Calculations on Au2GaSe3 (space group Cc) with r2SCAN yield a heat of formation of -0.22 eV per atom. Calculations on F6 Li1 Pt1 Rb1 (space group P-31m, #162) with PET-MAD-S 1.6 (machine-learned potential) yield a heat of formation of -1.74 eV per atom.